{"formula": "SrCa3Ni13", "sg": "R3m, rhombohedral", "xc": "r2SCAN meta-GGA", "total magnetic moment per atom [Bohr magnetons per atom]": 0.31}
{"formula": "ordered InPSe1.5S2.5", "sg": "P2_1, monoclinic", "xc": "HSE06+D3", "total magnetic moment per atom [Bohr magnetons per atom]": 0.00}